Computed values

formula, symmetry, case, theory, remark, surface energy [J/m²], expt.
InGaAlP₃, Cm, "(010) facet, film thickness 7.9 Å", r2SCAN, -, 0.86, -
Fe₄Co, R3̄m, "(101̄1) facet, film thickness 4.2 Å", PET-OMat-S (machine-learned potential), -, 2.95, -
rock-salt CaO, Fm-3m, "(001) surface, 19.4 Å film", WC, doubtful: it includes the strain energy of another functional's geometry, 0.75, "CaO (Fm-3m): mean surface energy = 1.31 J/m² (296 K, total surface energy, heat of solution)"
Pb₄SnSe₅, I4/mmm, "(100) facet, film thickness 4.3 Å", r2SCAN+rVV10, doubtful: it includes the strain energy of another functional's geometry, 0.33, -
HfNbN₂, P3̄m1, "(112̄0) facet, film thickness 7.5 Å", r2SCAN, doubtful: it includes the strain energy of another functional's geometry, 2.67, -
CuPt-ordered GaAs₀.₅Sb₀.₅, -, "(112̄0) facet, film thickness 6.4 Å", PBE, -, 0.48, -
orthorhombic ZnSiN₂, -, "(010) facet, film thickness 9.5 Å", RPBE, doubtful: it includes the strain energy of another functional's geometry, 1.82, -
FeCo3, Pm-3m, "(111) surface, 8.0 Å film", r2SCAN, -, 2.49, -